First-principles data

## D03 Fe3Ga (space group Fm-3m), Sn substituting for Fe (next to 4 Fe and 4 Ga), 1 in 24
r2SCAN results
spin polarisation near the Fermi level: -50.79 %
net spin moment of the cell: 58.64 μB
largest spin moment on one atom: 2.741 μB

## VPd3 (space group Pm-3m, No. 221), point defect La_V, 1 in 8
r2SCAN results
spin polarisation near the Fermi level: 56.37 %
largest spin moment on one atom: 1.808 μB

## MnPd9Au2 (space group P4/mmm), Cu substituting for Au, 1 in 4
r2SCAN results
remark: doubtful
spin polarisation near the Fermi level: -9.13 %
net spin moment of the cell: 11.58 μB

## Y6CuBi2 (space group P31m, No. 157), point defect In_Bi, 1 in 6
PBEsol results
spin polarisation near the Fermi level: -0.64 %
largest spin moment on one atom: 0.250 μB

## Zr2Co12P7 (space group P-6)
HSE06 results
remark: doubtful: the average over energy may be far from the value at the Fermi level itself, and can even change the other way
spin polarisation near the Fermi level: 56.39 %

## MgVF6 (space group R-3), S substituting for F, 1 in 24
PBEsol results
spin polarisation near the Fermi level: 91.38 %
net spin moment of the cell: 3 μB
largest spin moment on one atom: 0.851 μB

## Ti2IrCo2PtAl2 (space group P-4m2, No. 115)
N12 results
spin polarisation near the Fermi level: 16.83 %
largest spin moment on one atom: 1.015 μB

## CaCuP2, (100) film, about 10 Å thick (on the ordered crystal's own axes), with Y for the outermost Ca
HSE06 results
spin polarisation near the Fermi level: 19.51 %
largest spin moment on one atom: 0.031 μB

## Fe2Co (space group P-6m2, No. 187), point defect Ni_Co, 12.5% Ni
PBEsol results
remark: doubtful
spin polarisation near the Fermi level: 13.48 %
largest spin moment on one atom: 1.541 μB

## FePt2Zn (space group P4/mmm), (110) surface, 7.8 Å film
r2SCAN results
remark: doubtful
spin polarisation near the Fermi level: -62.94 %

## hexagonal gadolinium trihydride (space group P-3c1, No. 165), point defect Li_i⁰, 24-atom cell
SOGGA results
remark: doubtful
spin polarisation near the Fermi level: -67.25 %

## Ta3Nb4Mn (space group P4/mmm), (110) surface, 4.5 Å film
HISS results
spin polarisation near the Fermi level: 9.53 %
largest spin moment on one atom: 4.118 μB